Formula  Space group  System  Theory  Remark  Work function [eV]
RhNi3  -  (100) film, about 8 Å thick ({0001} on the underlying hexagonal axes), with Pd for the outermost Ni  hybrid DFT (HSE06)  -  5.09
Zr6C2N  -  (101) film, about 10 Å thick ({301} on the underlying tetragonal axes)  v2-sregTM  -  3.29
Pd4CaP2  P42/mnm  (001) facet, 9.2 Å thick layer  r²SCAN-L  -  4.10
SnNiBa  P213  (001) facet, 10.3 Å thick layer  hybrid DFT (HSE06)  -  2.97
BaCo2Ge2  I4/mmm  (100) surface, 7.9 Å film  hybrid DFT (HSE06)  -  3.12
PtAu5  Cmmm  (010) surface, 11.9 Å film  DFT (r2SCAN)  doubtful: the k-mesh, or the interpolation on it, may be too coarse  5.23
ReMoTiS6  -  neutral Mo-on-S antisite (Mo_S) (next to 2 Mo and 1 Ti) in a sheet, 27-atom simulation cell  DFT (LDA)  doubtful  5.16
CrMo2  P-3m1  (0001) facet, 10.6 Å thick layer  SOGGA  -  3.90
Al3NiTi2  P63/mmc  (10-10) facet, 8.8 Å thick layer  DFT-PBEsol  -  4.06
Mo2TaSe6  Cm  2D sheet, layer count 2  rVV10  -  5.49
AlFeRuTi  F-43m  (110) facet, 4.2 Å thick layer  DFT-PBEsol  -  4.49
Ru6NbTi5  Immm  (001) facet, 19.5 Å thick layer  hybrid DFT (HSE06)  -  4.56